Q: What does r2SCAN give for Bi3Ca3Pt2 in Cmcm?
A: The bulk modulus B is 62 GPa.

Q: What does r2SCAN give for LiSnTe2 in C2/c?
A: The theoretical density is 5.66 g/cm^3, the E_compound − E_competing phases is 25 meV/atom, the atomization energy per atom is 2.89 eV/atom and the total density of states (TDOS) at E_F is 0.37 per eV per atom.

Task: estimate the r2SCAN+rVV10 result for Na2Se3Sn2 in P2_1/c.
Answer: E_form -0.78 eV/atom

Task: estimate the r2SCAN result for Mn5Fe in P4/mmm.
Answer: bulk modulus B 81 GPa

Task: estimate the r2SCAN result for Cl9Nb3Rb2 in C2/m.
Answer: energy of the self-trapped electron level below the conduction band edge 0.81 eV, self-trapping energy of the electron polaron 0.38 eV and self-trapping energy E_ST of an electron polaron on a metal or metalloid atom 0.38 eV

Q: What does r2SCAN give for Dy2GaSi in P2_1/m (remark: 4f moments left out; the magnetic order is undecided)?
A: The largest atomic magnetic moment is 0.08 Bohr magnetons, the magnetic polarization J is 0.06 T, the absolute value of the spin polarization at E_F is 10 % and the min(E_non-FM) − E_FM is 2 meV per magnetic atom.

Q: What does the study of adsorption in HSE06+D4 (starting from r2SCAN+rVV10's structures) give for the AsIn2P (112) surface in P-4m2?
A: The ΔE_ads of H (HSE06-D4) is 0.26 eV.

Q: What does r2SCAN give for Al2Ge2Rb in P-3m1?
A: The cell volume per atom is 26.0 Å3/atom.

Task: estimate the r2SCAN+rVV10 result for the Ag2PbSe3 (11-3) surface in Cc.
Answer: surface energy 0.40 J/m²

Q: What does RPBE give for Sc20O19 in I4/m?
A: The ΔE_C (RPBE) is -0.58 eV.

Task: estimate the r2SCAN result for the GaMn5 (111) surface in Cmmm.
Answer: work function φ 3.81 eV

Q: What does r2SCAN+rVV10 give for Ti4PbC3 in P63/mmc?
A: The theoretical density is 7.12 g/cm^3, the E_compound − E_competing phases is 5 meV/atom, the atomization energy per atom is 6.61 eV/atom and the total density of states (TDOS) at E_F is 0.32 per eV per atom.